First-principles data

| Formula | Symmetry | Case | Theory | Result |
|---|---|---|---|---|
| CdMgO4Zn2 (100) | I-4m2 | film 6.6 angstroms in thickness | DFT-PBEsol | E_surf 0.66 J m⁻² |
| InLa2Pt2 | P4/mbm | - | DFT-r2SCAN | a-axis lattice constant 7.959 Å; lattice parameter c 3.912 Å; ρ_calc 10.49 g/cm^3; mean nearest-neighbour distance 2.980 Å; min. internuclear distance 2.946 Å |
| Cd3ZnS2Te2 | Pm | - | DFT-HSE06 | computed width of the largest electronic gap close to EF 1.391 eV; computed ε(lowest unoccupied) − ε(highest occupied) 1.391 eV |
| AuIrLa3 | Cmcm | neutral H at an interstitial site, vs. pure elements, 30 atoms/cell | DFT-PBEsol | ΔEf -0.73 eV |